Crystal & Space group & System & Functional & Remark & Surface energy [J/m2] & expt. \\
\hline
GaBAs2 & R3m & (11-20) surface, 5.5 Å film & LDA & doubtful: it includes the strain energy of another functional's geometry & 0.9 & - \\
PdTiSi$_{2}$ & Pmn2$_{1}$, orthorhombic & (100) face, 9.8 Å thin film & PBEsol & - & 1.3 & - \\
ZrTiSi2 & Pmn21 & (100) surface, 7.4 Å film & PBEsol & - & 2.1 & - \\
hcp Ni & P63/mmc & (0001) surface, 14.1 Å film & PBEsol & - & 2.2 & Ni (Fm-3m): mean surface energy 2.385 J/m² (high temperature, printed temperature unit doubtful) \\
rock salt NaBr & - & (001) face, 12.1 Å thin film & PBE & - & 0.1 & surface energy 0.178 J/m² ((001) face, extrapolated to 0 K, cleavage or contact angle) \\
IrGe & Pnma, orthorhombic & (001) face, 6.3 Å thin film & MACE-MPA-0 (machine-learned potential) & - & 1.3 & - \\
W & Im$\bar{3}$m, cubic & (110) face, 6.7 Å thin film & MEAM (force field) & - & 3.4 & W (Im-3m): mean surface energy 2.9 J/m² (crystal-vapor) \\
KTlI2 & P4/mmm & (110) surface, 15.3 Å film & PET-OMat-S (machine-learned potential) & - & 0.1 & - \\